DFT results

At the HSE level, the InGaAl2P4 (100) surface [#121] (11.1 Å film) shows a calculated VBM–CBM gap of 1.85 eV.
At the MACE-MPA-0 (machine-learned potential) level, the (100) surface of Ag2AlBO4 [I-4] (9.6 Å film) shows a specific surface energy of 1.03 J m⁻².